Calculations on cubic rubidium tantalate with r²SCAN yield a volumetric mass density of 7.96 g/cm³ and a cohesive energy of 6.28 eV/atom.
Calculations on Mo₂Pd (P2₁/m, monoclinic) with r²SCAN yield a volumetric mass density of 10.80 g/cm³, an E_hull (compound itself excluded from the hull) of 69 meV atom⁻¹, a cohesive energy of 5.09 eV/atom and a D(E_F) of 0.62 per eV per atom.
With r2SCAN+rVV10, we obtain for Au₂BaTe₂ (Fmmm, orthorhombic) a volumetric mass density of 8.46 g/cm³, an E_hull (compound itself excluded from the hull) of 112 meV atom⁻¹ and a cohesive energy of 3.70 eV/atom.
With r²SCAN, we obtain for CInS₂Zr₂ (P3̄m1, trigonal) a volumetric mass density of 5.45 g/cm³, an E_hull (compound itself excluded from the hull) of 77 meV atom⁻¹, a cohesive energy of 5.76 eV/atom and a D(E_F) of 0.27 per eV per atom.